First-principles data

At the MS-B86bl level, a neutral H_i center in F6NaPtRb (space group #149) (27 atoms per supercell) shows a net μ_spin per cell of 1 μ_B and a largest on-site spin moment of 0.607 μ_B. According to LDA, Bi substituting for Te (3-fold site) in BaYAgTe3 (space group Cmcm) (1 in 18) (remark: doubtful: it includes the strain energy of another functional's geometry) has a substitution energy E_sub of 1.92 eV. According to PBEsol, a neutral H_i center in CI12Zr6 (space group #148) (38 atoms per supercell) (remark: doubtful: the moment doesn't fit the electron count, so bands are partly filled on this k-mesh) has a net μ_spin per cell of 0.739 μ_B and a largest on-site spin moment of 0.061 μ_B. At the DD-RSH-CAM level, a neutral Li_i center in AgCl6Na (space group #2) (32 atoms per supercell) shows a calculated highest occupied to lowest unoccupied eigenvalue gap of 0.824 eV, a net μ_spin per cell of 1 μ_B and a largest on-site spin moment of 0.419 μ_B. According to r2SCAN, AlMnPt2 (space group #123) (remark: not the ground state) has a longitudinal wave velocity of the polycrystalline aggregate of 4.710 km s⁻¹, a transverse sound velocity v_t of the polycrystalline aggregate of 2.464 km s⁻¹ and a θ_D from elastic constants of 335.5 K. According to HISS+SOC, In2IrRh (110) (space group #225) (d_slab = 9.1 Å) (remark: doubtful: it includes the strain energy of another functional's geometry) has a surface formation energy of 1.37 J/m^2. At the PET-OMAD-S (machine-learned potential) level, a neutral V_Hg center (site 2 of 3) in Hg3Se2Te4Zn3 (space group #25) (pure-element reservoirs, 24-atom supercell) shows a ΔE_f of 1.01 eV. According to HISS, Co6HfGe4 (space group P-6m2) has a calculated energy gap of 0.00 eV. At the PBEsol level, a Sb_Se center in α-CuInSe2 (on 1 of 16 sublattice sites) shows a substitution energy E_sub of 1.33 eV. At the EV93 level, a P_O center in O2SrZn (space group #166) (on 1 of 14 sublattice sites) shows a net μ_spin per cell of 0.999 μ_B and a largest on-site spin moment of 0.326 μ_B. At the optPBE-vdW level, Cu2GeNiS4 (space group #42) (remark: doubtful) shows a net spin moment of 0.08 μB per atom. At the r2SCAN+SOC level, As substituting for Sn (site 2 of 8) in Sn8Ge3Si5 (space group Pm) (1 in 16) shows a density of states N(E) averaged over approximately E_F ± 0.4 eV of 0.161 states/eV per atom. According to GAM, Pd12SbSc3 (space group #123) has a density of states N(E) averaged over approximately E_F ± 0.4 eV of 0.456 states/eV per atom. According to PBEsol+DMFT, a Nb_In center in CdIn2O4 (space group #141) (on 1 of 8 sublattice sites) has a max. long-lived d moment (PM state) of 0.949 μ_B and a maximum instantaneous local moment of a d shell of 1.516 μ_B. At the r2SCAN level, a neutral Ga-on-P antisite (site 1 of 4) in Ga5Al2P4Sb3 (space group Cm) (42-atom cell) (remark: doubtful: the moment doesn't fit the electron count, so bands are partly filled on this k-mesh) shows a net μ_spin per cell of 0.723 μ_B and a largest on-site spin moment of 0.122 μ_B. According to SCAN+rVV10, GeMgPt4Zn2 (space group #123) has a density of states N(E) averaged over approximately E_F ± 0.4 eV of 0.254 states/eV per atom. According to r2SCAN+D3(BJ), C14N2H6SeS (space group #1) has a maximum phonon frequency at Γ (simulation cell) of 3212 1/cm and an energy of mixing ΔE_mix (reference states: C7NH3S and C7NH3Se, both in space group P1) of 0.481 meV atom⁻¹. At the vdW-DF3-opt2 level, a sheet of S2Sb2Te (space group #160) (layer count 1) (remark: doubtful) shows a CBM depth below vacuum of 4.29 eV. According to MACE-MPA-0 (machine-learned potential), Rb6AsBi (space group P-6m2) has an elastic stiffness constant C44 of 3.50 GPa, a maximum phonon frequency at Γ (simulation cell) of 90.71 1/cm, a Poisson's ratio from the Hill-averaged bulk and shear moduli of 0.353, a longitudinal wave velocity of the polycrystalline aggregate of 2.048 km s⁻¹, a transverse sound velocity v_t of the polycrystalline aggregate of 0.977 km s⁻¹ and a θ_D from elastic constants of 89.73 K. At the v2-sregTM level, MoNbW4 (110) (space group #38) (d_slab = 7.8 Å) shows a density of states N(E) averaged over approximately E_F ± 0.2 eV of 0.810 states/eV per atom. According to LAK, orthorhombic GeN2Zn (010) (space group #33) (d_slab = 16.0 Å) has a CBM depth below vacuum of 4.01 eV. At the HISS level, Na3S4Ta (100) (space group #121) (d_slab = 15.4 Å) (remark: doubtful: it includes the strain energy of another functional's geometry) shows a surface formation energy of 0.38 J/m^2. At the r2SCAN level, a neutral Fe-on-Ni antisite (next to 4 Fe, 4 Ni and 4 Pt) in Fe3Pt2Ni3 (space group Pmmm) (32-atom cell) shows a density of states N(E) averaged over approximately E_F ± 0.4 eV of 0.571 states/eV per atom, a spin polarization around the Fermi energy of -53.50 %, a net μ_spin per cell of 51.51 μ_B and a largest on-site spin moment of 3.275 μ_B. According to PBEsol, Cu3Ir (11-20) (space group #166) (d_slab = 6.5 Å) has an E_vac − E_F of 4.67 eV. According to optB88-vdW, Ca2LaO6Ru (space group #148) has a largest on-site spin moment of 1.902 μ_B. According to optB88-vdW, BaBiY (space group #139) has a density of states N(E) averaged over approximately E_F ± 0.2 eV of 1.414 states/eV per atom. At the r2SCAN+rVV10 level, a Ni_Ga center in CGaTa2 MAX phase (space group #194) (on 1 of 8 sublattice sites) (remark: doubtful) shows a substitution energy E_sub of 0.97 eV. At the HSE06 level, Cu2HfS3 (100) (space group #11) (d_slab = 6.0 Å) shows a calculated minimum direct band gap of 1.742 eV. According to LDA, the (101) surface of CaFe2Si2 (space group I4/mmm) (3.6 Å film) has a density of states N(E) averaged over approximately E_F ± 0.2 eV of 1.005 states/eV per atom and a largest on-site spin moment of 2.012 μ_B. At the rVV10 level, a Mg_In center (next to 5 Te) in In4SSe2Te3 (space group #8) (on 1 of 12 sublattice sites) shows a density of states N(E) averaged over approximately E_F ± 0.4 eV of 0.278 states/eV per atom. According to vdW-DF2, CGe3Si4 (11-20) (space group #156) (d_slab = 5.5 Å) has an E_vac − E_F of 5.06 eV. According to r2SCAN, C3Hf2Nb (space group #164) has a heat of formation of -1.01 eV atom⁻¹.